According to PW6B95-D3(BJ)//ωB97X-D3(BJ), the gas-phase reaction Ru(C2H5)Cp(CO) + Si(NH2)(OSiH3)3 → RuH(NHSi(OSiH3)3)(C2H5)Cp(CO) (second reactant: a molecular model of an amino group on oxide; surface modeled: silicon oxynitride) (remark: not checked against measurements) has a singlet TS enthalpy relative to isolated reactants (T = 298 K) of 63.8 kJ mol⁻¹.
At the PW6B95-D3(BJ)//ωB97X-D3(BJ) level, the gas-phase reaction Si(CH3)2(OCH3)2 + CH3OH → Si(CH3)(OCH3)3 + CH4 (remark: the same calculation in ωB97M-V missed its lab check on activation energies) shows a singlet TS enthalpy relative to isolated reactants (T = 298 K) of 160.7 kJ mol⁻¹.
At the PW6B95-D3(BJ)//ωB97X-D3(BJ) level, the RuF4 + CH3F abstraction channel of the gas-phase RuF5 + CH3 reaction (remark: the same calculation in ωB97M-V missed its lab check on activation energies) shows an activation enthalpy at 298 K (from separated reactants, quintet path) of -31.3 kJ/mol.
According to PW6B95-D3(BJ)//ωB97X-D3(BJ), the gas-phase oxidative addition IrCp + CH3OH → IrH(CH3O)Cp (remark: the same calculation in ωB97M-V missed its lab check on activation energies; strong spin-orbit coupling is left out) has a Δ‡H at 298 K (triplet PES, referenced to separated reactants) of -44.3 kJ mol⁻¹.
According to ωB97M-V//ωB97X-D3(BJ), the gas-phase ligand exchange Ga(CH3)3 + Si(CH3)3(N(CH3)2) → Ga(N(CH3)2)(CH3)2 + Si(CH3)4 (remark: not checked against measurements) has a singlet TS enthalpy relative to isolated reactants (T = 298 K) of 103.9 kJ mol⁻¹.
According to PBE0-D3(BJ)//ωB97X-D3(BJ) (ωB97X-V for some structures), the metathesis reaction RuOF4 + Al(C2H5)3 → RuO(C2H5)F3 + Al(C2H5)2F in the gas phase (remark: not checked against measurements) has a singlet TS enthalpy relative to isolated reactants (T = 298 K) of -53.3 kJ mol⁻¹.
At the PBE0-D3(BJ)//ωB97X-D3(BJ) level, the gas-phase protolysis Sn(CH3)3Cl + HCl → Sn(CH3)2Cl2 + CH4 (remark: the same calculation in ωB97M-V missed its lab check on activation energies) shows a singlet TS enthalpy relative to isolated reactants (T = 298 K) of 66.6 kJ mol⁻¹.
According to ωB97M-V//ωB97X-D3(BJ), the reaction Mo(C3H5)(C5H5)(CO)2 + SiH(CH3)3 → MoH(C5H5)(CO)2 + Si(CH2CHCH2)(CH3)3 in the gas phase (remark: not checked against measurements) has a singlet TS enthalpy relative to isolated reactants (T = 298 K) of 166.0 kJ mol⁻¹.